DFT results

According to harmonic transition-state theory on RPBE//rev-vdW-DF2, the reaction MoO2I2* → MoO2I* + I* on Mo(111) (remark: a pose with a barely broken bond is lower; it probably has a faster way to split) has a log10 of the reverse reaction rate per site in s⁻¹ at unit coverages and 300 °C of 5.7.